Calculated properties

When LaHf2Hg3In6 in C2/m is calculated with r²SCAN, the wavenumber of the lowest-lying optical phonon at the Brillouin zone centre (negative if imaginary) is 39.95 cm-1.
When Ti₆SnSb₂ in P-62m is calculated with GGA-PBEsol, the Voigt–Reuss–Hill shear modulus is 39.10 GPa, the Hill-averaged Young's modulus is 106.0 GPa, the second-order elastic constant C11 is 179.5 GPa, the second-order elastic constant C12 is 117.9 GPa, the second-order elastic constant C13 is 93.94 GPa and the second-order elastic constant C33 is 145.0 GPa.
When Pt₂CuLi in Fm-3m is calculated with r²SCAN, the formation enthalpy is -0.32 eV per atom.
We ran HSE06 on TaSi in I4₁md (remark: without LO-TO splitting) and found that its maximum zone-center phonon frequency (no LO-TO splitting) is 392 cm-1.
When KLu₂NbO₆ in R3 is calculated with r²SCAN, the formation enthalpy is -3.24 eV per atom.
We ran SCAN on Pb₃SnSeTe₃ in P4/mmm (under biaxial strain of +1% in the (001) plane) and found that its energy relative to the unstrained structure is 2.617 meV atom⁻¹ and its average in-plane stress (tensile positive) is 1.215 GPa.
When Ti₅MoCo₄ in P4/mmm is calculated with MACE-MPA-0 (machine-learned potential), the wavenumber of the lowest-lying optical phonon at the Brillouin zone centre (negative if imaginary) is 55.59 cm-1.
We ran LDA on chalcopyrite ZnSiN₂ and found that its m_h* (harmonic average over directions) is 1.228 m₀.
When SnCd4Se2Te3 in R3m is calculated with BLYP, the DOS within ~0.2 eV of E_F is 0.145 states/eV per atom.
When WPt₅ in P-62m (ε_[1-100] = +3%, uniaxial) is calculated with EAM (force field) (remark: without LO-TO splitting), the maximum zone-center phonon frequency (no LO-TO splitting) is 148 cm-1.
We ran HSE06 on Sr4Cd4SiGe3 in I4mm and found that its mean atomic volume is 26.4 Å³ per atom.
When BaAg₂GeSSe₃ in P1 (ε_[100] = +2%, uniaxial) is calculated with r²SCAN, the mean atomic volume is 26.5 Å³ per atom.
When L12 Ag₃In (ε_[111] = -0.5%, uniaxial) is calculated with r²SCAN (remark: doubtful: the k-mesh, or the interpolation on it, may be too coarse), the wavenumber of the lowest-lying optical phonon at the Brillouin zone centre (negative if imaginary) is 89.17 cm-1.
When BaSrMg2Si2 in P4mm is calculated with HSE06, the DOS within ~0.4 eV of E_F is 0.071 states/eV per atom.
When ZrSiNbN₃ in P3m1 is calculated with MACE-MPA-0 (machine-learned potential), the wavenumber of the lowest-lying optical phonon at the Brillouin zone centre (negative if imaginary) is 118.3 cm-1.
We ran r²SCAN on CaNiAgSi₂ in F222 and found that its unit cell dimension a is 5.845 Å, its lattice parameter b is 5.880 Å, its c-axis length is 9.918 Å, its density is 5.121 g/cm³, its average distance from each atom to its closest neighbor is 2.554 Å and its average nearest-neighbor distance around Ca (CN = 16) is 3.196 Å.